Within DD-RSH-CAM, Gd incorporated on the B sublattice in zincblende BP (space group F-43m, #216) (remark: not converged with the cell's size; 4f levels left out) is found to have a (+/0) defect level above the top of the valence band of 0.39 eV and a donor ionization energy (+/0) of 1.56 eV. An In atom (bonded to 5 O; 3.33 Å from the defect) at interstitial H (charge -1; as H on metal; nearest metals In at 2.0 Å, In at 2.1 Å, In at 2.4 Å, In at 2.8 Å and In at 3.3 Å) in am-In2O3 was studied in HSE06 on r2SCAN geometries (remark: such values missed their lab check, which had only other elements; a learned potential made the glass; usually not the lowest form at this charge), where its quadrupole coupling constant C_Q of ¹¹⁵In equals 221 MHz. Within rev-vdW-DF2, the reaction Ru(hfac)2(CO)2(g) → Ru(s) + 13/2 C(s) + 5/2 CF4(g) + 3 CO2(g) + 2 HF(g) (hfac: hexafluoroacetylacetonate) (remark: this method missed its lab check, putting depositions too far uphill) is found to have a ZPE-uncorrected reaction energy (electronic energies only) of -4.46 eV, a ΔG_rxn (200 °C, each gas at 1 bar) of -9.10 eV, a ΔG_rxn (300 °C, each gas at 1 bar) of -9.99 eV and a ΔG_rxn (400 °C, each gas at 1 bar) of -10.87 eV. Interstitial P in Ni3Al (space group Pm-3m) (under 1 bar of P2, if no compound forms) was studied in r2SCAN (remark: not checked against measurements; run without spin, though r2SCAN would give the crystal moments), where its log₁₀ solubility of P (P/host atomic ratio) at 400 °C equals -2.1 and its log₁₀ solubility of P (P/host atomic ratio) at 800 °C equals -3.4.